DFT results

In adatom on bare ZrN(100) / rev-vdW-DF2 (remark: the same calculation in r2SCAN+rVV10 missed its lab check on metal adatoms; the program warned about an electronic state) / atomic adsorption energy with respect to the isolated atom (negative means binding) -2.219 eV
isolated Pt adatom on F-passivated Si(111) with one F per top-layer Si atom / DFT (PBEsol) (remark: the same calculation in r2SCAN+rVV10 missed its lab check on metal adatoms; the adatom is metastable, as it's lower once it enters or rearranges the surface; it lies within the top layers, so is no ordinary adatom; an idealized termination) / atomic adsorption energy with respect to the isolated atom (negative means binding) -5.603 eV
a single Na adatom on Ta(110) / r2SCAN+rVV10 (remark: this method missed its lab check on metal adatoms) / atomic adsorption energy with respect to the isolated atom (negative means binding) -2.429 eV
a single Hf adatom on bare CoSi2(111), ending in a Si-Co-Si trilayer / RPBE (remark: the same calculation in r2SCAN+rVV10 missed its lab check on metal adatoms) / atomic adsorption energy with respect to the isolated atom (negative means binding) -6.716 eV
single W adatom on the Mo_0.75Mg_0.25 top layer of Mo(110) / RPBE (remark: the same calculation in r2SCAN+rVV10 missed its lab check on metal adatoms; the added element's arrangement is assumed) / atomic adsorption energy with respect to the isolated atom (negative means binding) -6.248 eV
single Pb adatom on one-layer WS₂ / HSE06+D3(BJ)//r2SCAN+rVV10 (remark: the same calculation in r2SCAN+rVV10 missed its lab check on metal adatoms) / atomic adsorption energy with respect to the isolated atom (negative means binding) -1.165 eV
isolated Al adatom on Cu(110) under 3% biaxial compressive strain / r2SCAN+rVV10 (remark: this method missed its lab check on metal adatoms; the adatom is metastable, as it's lower once it enters or rearranges the surface) / atomic adsorption energy with respect to the isolated atom (negative means binding) -4.165 eV
isolated Al adatom on Al(111) with 0.25 ML of W substituted into the surface layer / r2SCAN+rVV10 (remark: this method missed its lab check on metal adatoms; the added element's arrangement is assumed) / atomic adsorption energy with respect to the isolated atom (negative means binding) -3.026 eV